DFT results

Q: What does DFT (PBEsol) give for orthorhombic FeRhPt4 (Amm2) (constrained to the FeRhNi4 lattice)?
A: The density of electronic states g(E) within roughly 0.2 eV on either side of the Fermi level is 1.019 states/eV per atom, the electron spin polarization in an energy window around EF is 26.62 % and the largest local magnetic moment (spin contribution) is 2.468 Bohr magnetons.

Q: What does EAM (force field) give for tetragonal TaW2Mo5 (I4/mmm)?
A: The C44 is 119.5 GPa, the Poisson's ratio (Voigt–Reuss–Hill average) is 0.308, the longitudinal sound velocity vl (polycrystalline) is 5.741 km/s, the polycrystalline shear wave velocity is 3.023 km/s and the Debye temperature from elastic constants is 399.4 K.